Simulation summary

Ba₃Sc₂Cr₂P₂O₅ (space group I4/mmm), double counting: following, bands: r2scan, kelvin: 600 | r2SCAN+DMFT at 600 K | relative DMFT spectral weight of the magnetic ions at the poorer gap edge (taken as 0 for no gap or a gap set by a wide band) 0.00 %
Mo₄C (space group Pmn2₁) | DFT (r2SCAN) | mean atomic volume 14 Å3/atom
La₂PNSe₄ (space group P2₁/c) | r2SCAN+rVV10 | mean atomic volume 26 Å3/atom
Ti₂RuO₆ (space group Pmn2₁) | r2SCANh | formation energy -2.6 eV/atom
V₃PdSb₄ (space group Cmcm), double counting: fixed, kelvin: 600 | PBEsol+DMFT at 600 K with a fixed double counting | relative DMFT spectral weight of the magnetic ions at the poorer gap edge (taken as 0 for no gap or a gap set by a wide band) 0.00 %
TaReC (space group P4/nmm) | DFT (r2SCAN) | crystallographic density Dx 16.97 g/cc | E_compound − E_competing phases 2 meV/atom | atomisation energy per atom 8.21 eV/atom | electronic density of states at the Fermi level N(EF) 0.32 per eV per atom
YBiCo₂Se₅ (space group P2₁/m) | r2SCAN+rVV10 | formation energy -0.8 eV/atom
CuMnOSe (space group Pmmn) | r2SCAN+rVV10 | mean atomic volume 15 Å3/atom
CoMnF₆ (space group P1̄) | r2SCAN+U | calculated direct gap Eg^dir 1.01 eV
NiPtGeO₅ (space group P2₁/c) | r2SCAN+U | crystallographic density Dx 8.37 g/cc | E_compound − E_competing phases 49 meV/atom
Ni₄AlGeO₈ (space group R3m), start: HSE06 | spin-polarised G0W0 from HSE06 | height of the lowest empty d state above the conduction band bottom from one-shot GW on top of HSE06 0.00 eV
NbV₂O₆ (space group P1) | G0W0 from HSE06 | smallest same-spin direct gap from G0W0 on top of HSE06 2.65 eV | CBM spin splitting ΔE_CBM (G₀W₀/HSE06) 0.00 eV | HSE06+G0W0 band gap 2.61 eV | energy separation between spin-up and spin-down valence band maxima from one-shot GW on HSE06 0.00 eV